Simulation summary

| formula | symmetry | case | functional | remark | result |
|---|---|---|---|---|---|
| near-interface oxygen vacancy in a-Y2O3/a-SiO2 | - | 1.3 Å into the amorphous Y2O3 from interface 1, total charge +1, reaction: H in the O vacancy → the vacancy + H on a nearby anion | HSE06 + transition-state theory with a kT/h prefactor | one path at one site in one model; not checked against measurements | log10 of the zero-point-corrected forward rate per second (at 125 °C) -21.9; log10 of the zero-point-corrected forward rate per second (at 400 °C) -7.5 |
| the aqueous cleavage of the Ge-Ge bond of GeH2(GeH3)-GeH3 (a cluster model of germanium) by H2F3⁻ | - | 3 further explicit waters, etchant at 1 mol/L, direct path with no adduct | B3LYP-D4/C-PCM | this method missed its lab check; ωB97M-V's barriers for Ge and SiGe are far above those from measured etch rates | Gibbs energy rise at 25 °C (between the two points that set ωB97M-V's barrier) 163.7 kJ/mol |
| layer of adsorbed (CH3)3CN on Si-terminated hexagonal MoSi2(10-11) | - | in-plane cell area 1.07 nm² | r²SCAN+rVV10//rev-vdW-DF2 | not checked against measurements; the surface itself rearranges; a forced packing, past saturation | mean formation energy per adsorbate (4.7 per nm², against CH4(g), NH3(g) and H2(g)) 3.22 eV |
| a shorted capacitor of tetragonal (P4mm) BaTiO3 (001) between Ni-ended NiAl(001) electrodes | - | 16 cation planes thick, ending in TiO2 below and BaO above, CsCl-type NiAl strained to fit the film, abrupt single-domain model, polarized toward the top interface, reached by spontaneous reversal from the opposite polarity | r²SCAN+rVV10 | not checked against measurements; a band edge is near the Fermi level in r2SCAN+rVV10, so carriers may spill into the film | out-of-plane electric field in the film (negative if it opposes the polarization) -0.3 MV/cm |
| Rb4Au7Sn2 intermetallic | R-3m | at the r2SCAN equilibrium geometry | LAK + Boltzmann transport with a constant mean free path | not checked against measurements | transverse orbital magnetoresistance Δρ/ρ (averaged over three axes, with field times mean free path at 100 T nm) 2.2 %; transverse orbital magnetoresistance Δρ/ρ (averaged over three axes, with field times mean free path at 1000 T nm) 45 %; longitudinal orbital magnetoresistance Δρ/ρ (averaged over three axes, with field times mean free path at 100 T nm) 1.3 %; longitudinal orbital magnetoresistance Δρ/ρ (averaged over three axes, with field times mean free path at 1000 T nm) 31 % |
| Ba7Al13 | P-3m1 | r2SCAN structure | r²SCAN+SOC | - | ballistic conductance per area (across the (0001) plane) 0.108 ×10¹⁵ S/m²; ballistic conductance per area (across the (10-10) plane) 0.267 ×10¹⁵ S/m²; ballistic conductance per area (across the (11-20) plane) 0.263 ×10¹⁵ S/m²; ballistic conductance per area (across the (10-11) plane) 0.262 ×10¹⁵ S/m² |
| tetragonal (P42/nmc) HfO2 with La on 6.25% of the cation sites and Nb on 6.25% of the cation sites | - | stress-free, one quasi-random Hf28La2Nb2O64 cell | r²SCAN+rVV10 | not checked against measurements; the tetragonal cell is distorted, and is tetragonal only on average | Hill bulk modulus 201 GPa; Hill shear modulus 53 GPa |
| C3H4N2 binding to [Ru(H2O)6]²⁺ in water (giving [Ru(C3H4N2)(H2O)5]²⁺ + H2O) | - | ligand, in any protonation state: pyrazole | PBE0-D3(BJ)/SMD//B3LYP-D4 with no outer waters | the same calculation in ωB97M-V/SMD missed its lab check; the method's mean absolute error on like measurements is 8.8 log units | log10 of the binding constant at 25 °C 10.4 |
| amorphous SiO2 film surface with an areal OH density of 4.1/nm² | - | reaction [C2H3O2]* + Ru(acac)2(CO)2 → [C2H3O2]Ru(acac)2(CO)* + CO (Ru(acac)2(CO)2 = bis(acetylacetonato)dicarbonylruthenium) at a full inhibitor layer of acetic acid (bound by AcOH + OH* → C2H3O2* + H2O; 3.4 per nm²), A = 1.45 nm² per cell | r²SCAN+rVV10 | not checked against measurements; an unconfirmed saddle; one patch of a glass that a learned potential made; the slab has a lower form | transition-state energy (relative to the separated reactants) 1.35 eV |
| substitutional Ti on an Hf site near the amorphous HfO2/amorphous SiO2 interface | - | 7-coordinated site (all O) in amorphous HfO2, 0.4 Å away from interface 2 | HSE06 | one site in one model; this method missed its lab check | isotropic Ti-47 hyperfine coupling of the atom with the most spin (charge state -4) 11.8 MHz |
| amorphous InGaZnO4 of low density (4.75 g/cm³) | - | O atom (bonded to 1 In and 2 Zn at 1.87 to 2.05 Å), defect-free, quenched sample 3 | r2SCAN | such values missed their lab check; a learned potential made the glass | quadrupole coupling C_Q of ¹⁷O 5.14 MHz; field-gradient asymmetry η 0.10 |
| surface reaction CH3O(ads) → CH3(ads) + O(ads) on C49-TiSi2(021) with Si termination (lattice parameters a < c < b) | - | - | harmonic transition-state theory on RPBE//rev-vdW-DF2 | - | log10 of the forward rate constant in s⁻¹ (200 °C) -2.3; log10 of the forward rate constant in s⁻¹ (300 °C) 0.4; log10 of the forward rate constant in s⁻¹ (400 °C) 2.3; log10 of the backward rate constant in s⁻¹ (300 °C, per site at unit coverages) -8.9 |
| gaseous CaBr2 | - | name: calcium dibromide | ωB97M-V//ωB97X-D3(BJ) | - | Br 4p share of the orbital emptied by vertical ionization 99 %; root-mean-square radius of the orbital emptied by vertical ionization 2.8 Å |
| gaseous Cr(PF3)⁺ | - | sextet, cation of: (trifluorophosphine)chromium | ωB97X-D3(BJ) | - | Cr-P distance 2.526 Å |
| clean Mo(110) | - | reaction Ru(tmm)(CO)3 → C7H5O3Ru* + H* (by C-H scission; Ru(tmm)(CO)3 = tricarbonyl(trimethylenemethane)ruthenium) at a full inhibitor layer of acetic acid (bound by AcOH → C2H3O* + O* + ½ H2; 3.9 per nm²), less one molecule per cell,, A = 1.54 nm² per cell | rev-vdW-DF2//r²SCAN+rVV10 | not checked against measurements | transition-state energy (relative to the separated reactants) 0.61 eV; activation barrier (from the adsorbed state) 1.00 eV; shift of the transition-state energy by the inhibitor (inhibited less uninhibited surface, each at its best site) 5.21 eV |
| gaseous LuH3⁺ | - | doublet, rearranged, cation of: lutetium trihydride | ωB97X-D3(BJ) | - | harmonic wavenumber (mode 1 of 6 in ascending order) 375 cm-1; harmonic wavenumber (mode 2 of 6 in ascending order) 406 cm-1; harmonic wavenumber (mode 3 of 6 in ascending order) 683 cm-1; harmonic wavenumber (mode 4 of 6 in ascending order) 814 cm-1; harmonic wavenumber (mode 5 of 6 in ascending order) 1732 cm-1; harmonic wavenumber (mode 6 of 6 in ascending order) 4230 cm-1 |